Simulation summary

* ZrO2(-111) (monoclinic, clean surface), Cl atom (bonded to Ti) of intact adsorbed TiCl4, adsorption density 0.75 nm⁻²: PBEsol ΔSCF on r²SCAN+rVV10 geometries (remark: not checked against measurements) Cl 2p3/2 core-electron binding energy shift (ΔCEBE) relative to Cl bound to Ti in an isolated TiCl4 molecule -1.86 eV
* H:Si(111) surface, reaction SnCl2(g) + H* → SnHCl2* (insertion in a surface bond) at a surface Si atom, A_cell = 1.15 nm²: r²SCAN+rVV10 (remark: not checked against measurements) E_ads before reaction (negative = bound) -0.47 eV, product energy relative to the isolated reactants -0.47 eV